Relaxed structures from a DFT study of Be on Si's site next to Ga on Si's site in SiC (P63mc)

They can include metastable forms and reference structures, such as a clean host or a free molecule. Learned potentials proposed many of the starting structures, and made any amorphous part.

A periodic cell (BeC200GaSi198, charge -2, net moment 1 μB), relaxed in HSE06:
400
Lattice="15.3638 0 0 -7.6819 13.3055 0 0 0 20.1123" pbc="T T T"
Si 0.001 -0.001 0.001
Si 3.077 0.005 0.004
Si 6.139 0.007 0.004
Si 9.214 0 0.003
Si -1.536 2.661 0.003
Si 1.54 2.659 0.002
Si 4.605 2.671 0.033
Si 7.672 2.668 0.007
Si 10.75 2.663 0.003
Si -3.073 5.323 0.002
Si 0.006 5.322 0.005
Si 6.136 5.321 0.047
Si 9.211 5.326 0.006
Si -4.609 7.984 0.001
Si -1.535 7.985 0.001
Si 1.531 7.983 0.005
Si 4.624 7.983 0.01
Si 7.684 7.981 0.005
Si -6.143 10.645 0.001
Si -3.072 10.647 0
Si -0.002 10.644 0.001
Si 3.073 10.637 0.005
Si 6.149 10.641 0.001
Si 4.608 13.303 0.002
C 2.978 5.247 1.803
C 4.711 8.035 1.849
C 3.068 0 1.887
C 6.142 0.01 1.887
C 9.217 0.003 1.887
C 12.288 -0.001 1.887
C 1.518 2.632 1.884
C 4.588 2.667 1.879
C 7.676 2.668 1.887
C 10.75 2.661 1.887
C 13.821 2.657 1.887
C -0.01 5.318 1.887
C 6.152 5.338 1.89
C 9.224 5.322 1.888
C 12.289 5.321 1.887
C -4.605 7.985 1.886
C -1.55 7.982 1.886
C 1.457 8.019 1.85
C 7.706 7.993 1.887
C -6.142 10.649 1.885
C -3.072 10.648 1.885
C 3.075 10.641 1.888
C -0.006 10.657 1.886
C 6.157 10.661 1.885
C 7.678 13.302 1.886
Si -0.003 1.765 2.514
Si 3.091 1.797 2.508
Si 6.111 1.811 2.507
Si 9.205 1.781 2.513
Si 12.285 1.773 2.514
Si -1.539 4.434 2.515
Si 1.535 4.4 2.514
Si 10.748 4.437 2.513
Si 7.647 4.457 2.506
Si -3.075 7.097 2.513
Si 0.001 7.1 2.508
Ga 3.122 7.073 2.538
Si 6.156 7.08 2.501
Si 9.221 7.098 2.51
Si 1.531 9.747 2.509
Si 4.629 9.748 2.506
Si -4.608 9.759 2.511
Si -1.536 9.758 2.511
Si 7.686 9.756 2.51
Si -6.143 12.422 2.512
Si -3.075 12.427 2.51
Si -0.008 12.428 2.513
Si 3.069 12.412 2.513
Si 6.147 12.419 2.513
Be 4.743 4.39 2.585
C -0.003 1.772 4.408
C 3.071 1.775 4.407
C 6.14 1.779 4.405
C 9.215 1.775 4.407
C 12.288 1.774 4.407
C -1.538 4.434 4.408
C 1.536 4.431 4.408
C 4.61 4.44 4.42
C 7.681 4.439 4.406
C 10.754 4.436 4.407
C -3.072 7.096 4.407
C 0.002 7.096 4.407
C 6.148 7.101 4.408
C 9.22 7.098 4.407
C -4.608 9.758 4.406
C -1.537 9.757 4.406
C 1.536 9.753 4.407
C 4.611 9.755 4.407
C 7.684 9.759 4.407
C -6.146 12.419 4.407
C -3.074 12.42 4.405
C -0.003 12.42 4.407
C 3.071 12.418 4.407
C 6.145 12.418 4.408
C 3.077 7.093 4.527
Si -0.001 0 5.025
Si 3.074 0.01 5.021
Si 6.142 0.012 5.019
Si 9.215 0.001 5.022
Si -1.537 2.661 5.024
Si 1.542 2.664 5.022
Si 4.604 2.7 5.007
Si 7.672 2.67 5.017
Si 10.75 2.662 5.023
Si -3.073 5.322 5.024
Si 0.01 5.321 5.02
Si 3.102 5.312 5.023
Si 6.115 5.315 5.005
Si 9.209 5.322 5.021
Si -1.53 7.981 5.023
Si 1.55 7.973 5.04
Si 4.608 7.973 5.04
Si 7.674 7.979 5.021
Si 10.753 7.983 5.024
Si -6.147 10.645 5.023
Si -3.072 10.647 5.023
Si 0.004 10.643 5.022
Si 3.074 10.637 5.019
Si 6.143 10.64 5.023
Si 4.607 13.304 5.024
C 0 0 6.915
C 3.073 0 6.914
C 6.144 0.001 6.912
C 9.217 0 6.913
C 12.29 0 6.914
C -1.538 2.661 6.914
C 1.535 2.659 6.916
C 4.607 2.656 6.917
C 7.68 2.663 6.912
C 10.753 2.662 6.913
C -3.073 5.323 6.914
C 0 5.322 6.915
C 3.068 5.312 6.934
C 6.15 5.327 6.918
C 9.219 5.324 6.914
C -4.608 7.985 6.914
C -1.537 7.984 6.915
C 1.526 7.989 6.934
C 4.62 7.989 6.935
C 7.685 7.986 6.916
C -6.144 10.645 6.914
C -3.073 10.645 6.913
C -0.001 10.645 6.914
C 3.073 10.643 6.914
C 6.147 10.645 6.916
Si 1.537 0.888 7.539
Si 4.609 0.892 7.537
Si 7.679 0.89 7.536
Si 10.753 0.887 7.538
Si 13.827 0.887 7.539
Si 0.003 3.549 7.538
Si 3.076 3.547 7.544
Si 9.214 3.55 7.537
Si 12.29 3.549 7.538
Si 6.139 3.553 7.534
Si -1.534 6.209 7.538
Si 1.541 6.207 7.542
Si 4.608 6.205 7.54
Si 7.677 6.209 7.538
Si 10.753 6.209 7.538
Si -3.072 8.871 7.538
Si -0.001 8.872 7.546
Si 3.074 8.867 7.543
Si 6.149 8.87 7.547
Si 9.218 8.87 7.539
Si -4.609 11.534 7.538
Si -1.536 11.534 7.537
Si 1.537 11.53 7.538
Si 4.609 11.529 7.538
Si 7.682 11.531 7.539
C 1.536 0.886 9.435
C 4.609 0.885 9.435
C 7.681 0.887 9.433
C 10.754 0.887 9.433
C 13.827 0.887 9.434
C -0.001 3.548 9.435
C 3.072 3.544 9.442
C 6.145 3.548 9.434
C 9.218 3.549 9.433
C 12.29 3.548 9.433
C -1.537 6.21 9.435
C 1.534 6.21 9.44
C 4.609 6.209 9.44
C 7.684 6.211 9.437
C 10.755 6.21 9.434
C -3.073 8.871 9.434
C -0.004 8.873 9.441
C 3.072 8.871 9.439
C 6.15 8.873 9.442
C 9.22 8.871 9.435
C -4.609 11.531 9.434
C -1.537 11.532 9.433
C 1.536 11.532 9.434
C 4.609 11.531 9.434
C 7.682 11.532 9.435
Si 0.001 0 10.053
Si 3.073 0 10.053
Si 6.145 0.001 10.052
Si 9.217 0 10.052
Si 12.29 0 10.053
Si -1.536 2.662 10.052
Si 1.537 2.661 10.054
Si 4.609 2.661 10.053
Si 7.68 2.663 10.051
Si 10.753 2.662 10.052
Si -3.073 5.323 10.053
Si 0 5.323 10.054
Si 3.073 5.321 10.053
Si 6.145 5.323 10.052
Si 9.217 5.323 10.053
Si -4.609 7.984 10.053
Si -1.537 7.984 10.055
Si 1.535 7.983 10.055
Si 4.61 7.983 10.054
Si 7.684 7.983 10.056
Si -6.145 10.645 10.053
Si -3.073 10.645 10.052
Si -0.001 10.646 10.055
Si 3.072 10.644 10.054
Si 6.146 10.645 10.055
C -0.001 0 11.94
C 3.072 0 11.941
C 6.146 0 11.94
C 9.218 0.001 11.94
C 12.29 0 11.941
C -1.538 2.661 11.94
C 1.535 2.66 11.942
C 4.61 2.661 11.942
C 7.682 2.661 11.94
C 10.754 2.661 11.94
C -3.073 5.322 11.94
C -0.001 5.322 11.942
C 3.072 5.322 11.942
C 6.146 5.322 11.941
C 9.219 5.322 11.941
C -4.609 7.983 11.941
C -1.537 7.983 11.942
C 1.536 7.984 11.943
C 4.61 7.984 11.942
C 7.683 7.984 11.943
C -6.145 10.645 11.941
C -3.073 10.645 11.94
C 0 10.646 11.942
C 3.073 10.646 11.942
C 6.145 10.646 11.943
Si -0.001 1.774 12.569
Si 3.073 1.774 12.569
Si 6.146 1.774 12.569
Si 9.218 1.775 12.57
Si 12.29 1.774 12.57
Si -1.537 4.435 12.57
Si 1.537 4.435 12.57
Si 4.61 4.435 12.57
Si 7.682 4.435 12.57
Si 10.754 4.435 12.57
Si -3.073 7.096 12.57
Si 0 7.096 12.57
Si 3.073 7.096 12.57
Si 6.146 7.096 12.571
Si 9.219 7.096 12.57
Si -4.609 9.758 12.569
Si -1.536 9.758 12.57
Si 1.537 9.758 12.57
Si 4.609 9.757 12.571
Si 7.682 9.758 12.57
Si -6.146 12.419 12.57
Si -3.073 12.419 12.569
Si 0 12.42 12.57
Si 3.072 12.419 12.57
Si 6.145 12.419 12.57
C -0.002 1.773 14.459
C 3.073 1.774 14.459
C 6.147 1.774 14.459
C 9.218 1.774 14.462
C 12.29 1.774 14.462
C -1.538 4.434 14.461
C 1.536 4.435 14.46
C 4.61 4.435 14.46
C 7.682 4.435 14.461
C 10.755 4.435 14.461
C -3.073 7.095 14.46
C 0 7.096 14.461
C 3.073 7.096 14.46
C 6.146 7.096 14.461
C 9.22 7.096 14.46
C -4.609 9.757 14.461
C -1.536 9.758 14.461
C 1.536 9.758 14.461
C 4.609 9.758 14.461
C 7.682 9.758 14.46
C -6.146 12.419 14.46
C -3.073 12.419 14.46
C 0 12.419 14.46
C 3.072 12.419 14.462
C 6.145 12.42 14.46
Si -0.001 0 15.084
Si 3.073 0.001 15.084
Si 6.146 0.001 15.085
Si 9.218 0.001 15.086
Si 12.29 0 15.086
Si -1.537 2.661 15.085
Si 1.535 2.66 15.082
Si 4.611 2.661 15.083
Si 7.681 2.662 15.087
Si 10.754 2.661 15.086
Si -3.073 5.322 15.085
Si 0 5.321 15.084
Si 3.074 5.322 15.086
Si 6.146 5.322 15.087
Si 9.218 5.322 15.086
Si -4.609 7.983 15.085
Si -1.537 7.983 15.083
Si 1.537 7.983 15.085
Si 4.61 7.983 15.087
Si 7.683 7.982 15.084
Si -6.146 10.645 15.084
Si -3.072 10.645 15.084
Si 0 10.646 15.084
Si 3.073 10.644 15.086
Si 6.145 10.645 15.084
C -0.001 0 16.967
C 3.073 0 16.966
C 6.146 0.001 16.967
C 9.218 0 16.97
C 12.29 0 16.97
C -1.538 2.661 16.969
C 1.533 2.658 16.961
C 4.612 2.659 16.961
C 7.681 2.662 16.97
C 10.754 2.661 16.97
C -3.073 5.322 16.969
C -0.002 5.321 16.965
C 3.074 5.321 16.965
C 6.146 5.322 16.966
C 9.218 5.322 16.968
C -4.608 7.983 16.967
C -1.538 7.982 16.965
C 1.536 7.985 16.965
C 4.611 7.983 16.967
C 7.685 7.983 16.963
C -6.145 10.645 16.967
C -3.072 10.645 16.968
C 0 10.647 16.965
C 3.073 10.644 16.969
C 6.146 10.647 16.964
Si 1.537 0.887 17.6
Si 4.609 0.889 17.603
Si 7.68 0.889 17.603
Si 10.754 0.887 17.602
Si 13.827 0.887 17.601
Si 0.001 3.548 17.601
Si 3.074 3.54 17.593
Si 9.216 3.549 17.604
Si 12.29 3.548 17.602
Si 6.142 3.551 17.61
Si -1.535 6.209 17.601
Si 1.537 6.209 17.598
Si 4.612 6.208 17.608
Si 7.68 6.209 17.606
Si 10.753 6.209 17.602
Si -3.072 8.871 17.6
Si -0.002 8.872 17.596
Si 3.075 8.868 17.606
Si 6.15 8.871 17.597
Si 9.218 8.87 17.6
Si -4.609 11.533 17.601
Si -1.536 11.534 17.601
Si 1.537 11.531 17.602
Si 4.609 11.53 17.602
Si 7.682 11.531 17.6
C 1.534 0.884 19.487
C 4.608 0.889 19.484
C 7.681 0.889 19.491
C 10.754 0.887 19.491
C 13.826 0.886 19.491
C -0.002 3.546 19.489
C 3.071 3.529 19.463
C 9.216 3.549 19.491
C 12.29 3.548 19.491
C 6.142 3.551 19.492
C -1.537 6.209 19.49
C 1.531 6.21 19.478
C 4.61 6.207 19.487
C 7.68 6.21 19.486
C 10.755 6.21 19.49
C -3.073 8.872 19.488
C -0.007 8.875 19.475
C 3.075 8.868 19.491
C 6.157 8.875 19.473
C 9.222 8.872 19.487
C -4.608 11.533 19.489
C -1.537 11.535 19.489
C 1.537 11.531 19.491
C 4.61 11.53 19.49
C 7.684 11.533 19.487
Si 3.077 5.296 20.097

A periodic cell (BeC200GaSi198, charge -1), relaxed in DD-r2SCAN (15.1% exact exchange):
400
Lattice="15.3472 0 0 -7.6736 13.291 0 0 0 20.0951" pbc="T T T"
Si 3.068 0.002 -0.002
Si 9.207 -0.001 0.001
Si 7.667 2.664 0.003
Si 10.739 2.659 0.002
Si 13.809 2.656 0.001
Si -3.071 5.317 0.002
Si 0.002 5.314 0.002
Si 6.13 5.322 0.039
Si 9.203 5.321 0.005
Si -4.602 7.976 0.001
Si -1.534 7.975 0
Si 4.62 7.976 0.004
Si 7.678 7.974 0.001
Si -6.137 10.633 -0.001
Si -3.068 10.635 0
Si 3.071 10.624 0.003
Si 6.143 10.629 0
Si 4.602 13.287 0.001
Si 7.671 13.288 0
C 4.575 2.541 1.824
C 3.042 5.156 1.813
C 1.461 7.987 1.844
C 4.705 8.018 1.846
C 6.133 0.009 1.882
C 9.208 0.001 1.885
C 1.507 2.632 1.88
C 7.673 2.669 1.885
C 10.739 2.658 1.884
C 13.802 2.653 1.885
C -0.009 5.309 1.885
C 6.149 5.33 1.886
C 9.214 5.317 1.887
C 12.276 5.315 1.885
C -4.598 7.977 1.884
C -1.547 7.972 1.884
C 7.704 7.984 1.883
C -6.133 10.637 1.882
C -3.068 10.638 1.884
C -0.004 10.637 1.882
C 3.074 10.624 1.886
C 6.151 10.645 1.883
C -4.609 13.289 1.882
C 4.6 13.288 1.885
C 7.668 13.287 1.884
Si -0.017 1.762 2.515
Si 3.036 1.778 2.527
Si 6.148 1.801 2.528
Si 9.203 1.777 2.513
Si 12.27 1.769 2.513
Si -1.54 4.427 2.514
Si 1.527 4.401 2.517
Si 10.738 4.432 2.513
Si 7.645 4.454 2.511
Si -3.072 7.088 2.512
Si -0.005 7.085 2.51
Ga 3.127 7.081 2.548
Si 6.161 7.085 2.503
Si 9.216 7.09 2.51
Si -4.601 9.748 2.512
Si -1.535 9.744 2.512
Si 1.539 9.731 2.512
Si 4.625 9.738 2.507
Si 7.679 9.747 2.511
Si -6.145 12.404 2.514
Si -3.072 12.411 2.514
Si 0.002 12.409 2.515
Si 3.068 12.396 2.513
Si 6.138 12.403 2.513
Be 4.655 4.676 2.637
C -0.005 1.77 4.405
C 3.064 1.776 4.406
C 6.136 1.78 4.406
C 9.205 1.773 4.404
C 12.274 1.77 4.404
C -1.537 4.428 4.405
C 1.532 4.427 4.407
C 4.603 4.442 4.417
C 7.674 4.434 4.405
C 10.742 4.43 4.404
C -3.069 7.088 4.404
C 0.001 7.087 4.404
C 6.144 7.093 4.405
C 9.212 7.09 4.404
C -4.603 9.748 4.403
C -1.535 9.747 4.403
C 1.536 9.739 4.404
C 4.607 9.742 4.404
C 7.677 9.749 4.403
C -6.14 12.407 4.404
C -3.071 12.408 4.403
C -0.002 12.406 4.403
C 3.067 12.402 4.404
C 6.137 12.404 4.404
C 3.076 7.082 4.519
Si 3.069 0.006 5.024
Si 6.137 0.008 5.022
Si 9.208 0 5.022
Si 15.344 -0.001 5.025
Si 1.532 2.663 5.027
Si 4.599 2.699 5.005
Si 7.671 2.668 5.022
Si 10.74 2.659 5.023
Si 13.809 2.657 5.024
Si 0.004 5.315 5.022
Si 3.088 5.306 5.035
Si 6.118 5.311 5.013
Si 9.203 5.317 5.021
Si 12.276 5.316 5.023
Si -4.604 7.974 5.023
Si -1.531 7.972 5.023
Si 1.544 7.962 5.04
Si 4.607 7.965 5.042
Si 7.67 7.972 5.022
Si -6.139 10.633 5.023
Si -3.068 10.634 5.022
Si 0.003 10.629 5.021
Si 3.072 10.624 5.02
Si 6.137 10.628 5.022
Si 4.602 13.288 5.023
C -0.001 -0.001 6.91
C 3.069 0.001 6.909
C 6.138 0.002 6.907
C 9.208 0 6.908
C 12.277 -0.001 6.908
C 1.532 2.656 6.913
C 4.602 2.656 6.907
C 7.673 2.66 6.909
C 10.742 2.658 6.909
C 13.81 2.658 6.91
C -3.07 5.317 6.909
C -0.002 5.316 6.911
C 3.063 5.307 6.933
C 6.143 5.321 6.915
C 9.209 5.318 6.909
C -4.603 7.976 6.909
C -1.535 7.976 6.91
C 1.526 7.978 6.928
C 4.615 7.979 6.93
C 7.677 7.977 6.911
C -6.138 10.634 6.909
C -3.069 10.634 6.908
C -0.001 10.633 6.908
C 3.07 10.631 6.908
C 6.14 10.633 6.91
Si 1.534 0.887 7.536
Si 4.604 0.892 7.533
Si 7.673 0.889 7.534
Si 10.742 0.886 7.535
Si 13.811 0.885 7.535
Si 0 3.545 7.536
Si 3.071 3.543 7.542
Si 6.134 3.549 7.532
Si 9.206 3.546 7.534
Si 12.276 3.545 7.535
Si -1.534 6.203 7.535
Si 1.536 6.201 7.542
Si 4.604 6.199 7.539
Si 7.671 6.203 7.536
Si 10.742 6.203 7.535
Si -3.069 8.861 7.535
Si -0.001 8.861 7.542
Si 3.071 8.857 7.54
Si 6.143 8.86 7.544
Si 9.209 8.861 7.535
Si -4.604 11.52 7.535
Si -1.534 11.521 7.533
Si 1.535 11.517 7.534
Si 4.604 11.516 7.535
Si 7.673 11.518 7.535
C 1.534 0.885 9.427
C 4.604 0.885 9.427
C 7.673 0.886 9.426
C 10.743 0.886 9.426
C 13.812 0.886 9.427
C -0.001 3.544 9.428
C 3.068 3.54 9.435
C 6.138 3.544 9.427
C 9.208 3.545 9.427
C 12.277 3.545 9.427
C -1.536 6.203 9.428
C 1.532 6.203 9.435
C 4.604 6.202 9.434
C 7.675 6.204 9.43
C 10.743 6.203 9.427
C -3.07 8.862 9.427
C -0.003 8.863 9.433
C 3.069 8.861 9.432
C 6.143 8.863 9.435
C 9.21 8.862 9.428
C -4.604 11.519 9.426
C -1.535 11.52 9.426
C 1.535 11.519 9.427
C 4.604 11.518 9.427
C 7.674 11.519 9.427
Si 0 0 10.046
Si 3.07 0 10.045
Si 6.138 0.001 10.045
Si 9.208 0 10.045
Si 12.277 -0.001 10.046
Si -1.536 2.658 10.046
Si 1.534 2.657 10.048
Si 4.604 2.658 10.047
Si 7.672 2.659 10.045
Si 10.742 2.659 10.046
Si -3.07 5.317 10.046
Si -0.001 5.317 10.049
Si 3.069 5.315 10.048
Si 6.139 5.317 10.047
Si 9.208 5.318 10.047
Si -4.604 7.975 10.046
Si -1.536 7.975 10.048
Si 1.533 7.975 10.049
Si 4.605 7.974 10.048
Si 7.675 7.975 10.049
Si -6.138 10.633 10.046
Si -3.069 10.633 10.045
Si -0.001 10.634 10.048
Si 3.069 10.632 10.048
Si 6.14 10.633 10.049
C -0.001 0 11.931
C 3.069 0 11.931
C 6.139 0 11.93
C 9.208 0 11.931
C 12.277 0 11.931
C 1.533 2.657 11.933
C 4.605 2.658 11.932
C 7.674 2.658 11.931
C 10.743 2.658 11.931
C 13.811 2.658 11.931
C -3.07 5.316 11.931
C -0.002 5.316 11.933
C 3.069 5.316 11.933
C 6.14 5.316 11.932
C 9.209 5.316 11.932
C -4.604 7.975 11.931
C -1.536 7.974 11.933
C 1.534 7.975 11.934
C 4.605 7.975 11.933
C 7.675 7.975 11.933
C -6.139 10.633 11.931
C -3.069 10.633 11.931
C 0 10.634 11.932
C 3.069 10.634 11.932
C 6.139 10.634 11.933
Si -0.002 1.772 12.559
Si 3.069 1.772 12.558
Si 6.14 1.772 12.558
Si 9.208 1.772 12.559
Si 12.277 1.772 12.56
Si -1.536 4.43 12.56
Si 1.534 4.43 12.559
Si 4.605 4.431 12.559
Si 7.674 4.431 12.56
Si 10.743 4.43 12.56
Si -3.07 7.088 12.56
Si 0 7.088 12.56
Si 3.07 7.089 12.56
Si 6.139 7.089 12.56
Si 9.209 7.088 12.56
Si -4.604 9.747 12.559
Si -1.535 9.747 12.559
Si 1.535 9.747 12.56
Si 4.604 9.747 12.561
Si 7.674 9.747 12.56
Si -6.139 12.405 12.558
Si -3.069 12.405 12.558
Si 0 12.406 12.559
Si 3.069 12.405 12.56
Si 6.138 12.405 12.56
C -0.003 1.771 14.447
C 3.069 1.772 14.447
C 6.14 1.772 14.447
C 9.208 1.772 14.45
C 12.276 1.772 14.45
C -1.536 4.429 14.449
C 1.534 4.43 14.448
C 4.605 4.431 14.447
C 7.674 4.43 14.449
C 10.743 4.43 14.45
C -3.07 7.088 14.449
C 0 7.088 14.449
C 3.07 7.089 14.448
C 6.14 7.089 14.449
C 9.21 7.088 14.449
C -4.604 9.747 14.449
C -1.535 9.747 14.449
C 1.535 9.747 14.45
C 4.604 9.747 14.45
C 7.674 9.747 14.449
C -6.14 12.405 14.448
C -3.069 12.405 14.448
C 0 12.406 14.448
C 6.138 12.406 14.449
C 3.069 12.405 14.45
Si 3.069 0 15.068
Si 6.14 0.001 15.069
Si 9.208 0 15.072
Si 12.277 0 15.072
Si 15.346 0 15.07
Si 1.532 2.657 15.066
Si 4.606 2.659 15.066
Si 7.674 2.659 15.071
Si 10.742 2.658 15.072
Si 13.811 2.658 15.071
Si -3.07 5.316 15.072
Si -0.001 5.316 15.07
Si 3.07 5.317 15.069
Si 6.139 5.317 15.071
Si 9.208 5.316 15.072
Si -4.604 7.974 15.071
Si -1.535 7.974 15.07
Si 1.535 7.975 15.071
Si 4.605 7.974 15.072
Si 7.675 7.974 15.07
Si -6.139 10.633 15.07
Si -3.069 10.633 15.07
Si 0 10.634 15.07
Si 3.07 10.632 15.072
Si 6.139 10.634 15.07
C 1.529 2.655 16.945
C 4.606 2.658 16.946
C 3.07 5.316 16.948
C 7.677 7.975 16.949
C 3.068 0 16.95
C 6.14 0 16.952
C 9.208 0 16.955
C 12.277 -0.001 16.955
C 15.346 -0.001 16.953
C 7.673 2.659 16.954
C 10.742 2.658 16.956
C 13.81 2.657 16.954
C -3.07 5.316 16.955
C -0.002 5.315 16.951
C 6.14 5.318 16.951
C 9.209 5.317 16.954
C -4.603 7.975 16.953
C -1.536 7.974 16.951
C 1.535 7.975 16.952
C 4.606 7.975 16.952
C -6.138 10.634 16.953
C -3.069 10.633 16.953
C 0 10.635 16.951
C 3.07 10.632 16.955
C 6.139 10.635 16.95
Si 1.533 0.885 17.58
Si 4.604 0.886 17.575
Si 7.673 0.888 17.585
Si 10.742 0.886 17.585
Si 13.811 0.885 17.584
Si -0.002 3.543 17.582
Si 3.066 3.54 17.565
Si 6.139 3.55 17.584
Si 9.207 3.546 17.586
Si 12.276 3.544 17.585
Si -1.535 6.202 17.584
Si 1.534 6.201 17.58
Si 4.607 6.202 17.588
Si 7.673 6.204 17.588
Si 10.742 6.203 17.586
Si -3.069 8.861 17.583
Si -0.002 8.861 17.579
Si 3.072 8.858 17.588
Si 6.144 8.862 17.58
Si 9.209 8.86 17.583
Si -4.604 11.519 17.582
Si -1.534 11.52 17.583
Si 1.536 11.518 17.585
Si 4.604 11.517 17.585
Si 7.674 11.518 17.583
C 3.061 3.527 19.44
C 1.532 0.882 19.469
C 4.603 0.882 19.463
C 7.673 0.889 19.474
C 10.742 0.886 19.474
C 13.81 0.884 19.474
C -0.004 3.541 19.471
C 9.206 3.546 19.475
C 12.275 3.544 19.474
C 6.137 3.551 19.471
C -1.535 6.201 19.473
C 1.531 6.198 19.464
C 4.603 6.201 19.47
C 7.673 6.204 19.47
C 10.743 6.203 19.474
C -3.068 8.863 19.472
C -0.006 8.863 19.46
C 3.072 8.857 19.474
C 6.151 8.865 19.457
C 9.214 8.863 19.47
C -4.602 11.521 19.472
C -1.534 11.522 19.473
C 1.536 11.518 19.474
C 4.605 11.517 19.474
C 7.676 11.52 19.471
Si 6.138 0.005 20.093
Si 1.53 2.653 20.091
Si 4.598 2.673 20.065
Si 3.074 5.295 20.076
Si 1.53 7.97 20.091
Si 0.001 10.631 20.093
